Calculated properties

Within PET-MAD-S 1.6 (machine-learned potential), Sr2Ag3In6 [P-62m] is found to have a bulk modulus of 50 GPa.
ordered Si0.25Ge0.75S2 [P1] was studied in rVV10, where its bulk modulus equals 19 GPa.
Fr3Cu3Sb2 [R-3m] was studied in PBEsol, where its bulk modulus equals 19 GPa.
Within PBEsol, IrPdZnSn [I-4m2] is found to have a bulk modulus of 186 GPa.
Nb5Mo [Cmmm] was studied in PET-OMAD-S (machine-learned potential), where its bulk modulus equals 162 GPa.
Ta3NbPt5 [Imm2] was studied in PET-OMat-S (machine-learned potential), where its bulk modulus equals 223 GPa.
Within PBEsol, InPd4Bi2Sb [Imm2] is found to have a bulk modulus of 111 GPa.
Within PET-OMat-S (machine-learned potential), Y3Co2Ni [P4/mmm] is found to have a bulk modulus of 85 GPa.
Within SevenNet-0 (machine-learned potential), potassium hexafluoroiridate(V) (KIrF6) [R-3m] is found to have a bulk modulus of 17 GPa.
Ga6Al4P8SbAs [Pm] was studied in GFN1-xTB (tight binding), where its bulk modulus equals 68 GPa.
Within PBEsol+D3, Ag2TeI6 [R-3] is found to have a bulk modulus of 25 GPa.
Within PET-OMAD-S (machine-learned potential), CaAuAl [P-62m] is found to have a bulk modulus of 70 GPa.
Within PBEsol, CaPdAuAl2 [Fmm2] is found to have a bulk modulus of 88 GPa.
Mg2PtSn [P4/mmm] was studied in vdW-DF2, where its bulk modulus equals 47 GPa.
Within PET-OMat-S (machine-learned potential), YInGa4N6 [Cm] is found to have a bulk modulus of 145 GPa.
Within PBEsol, K2ICl [P4/mmm] is found to have a bulk modulus of 15 GPa.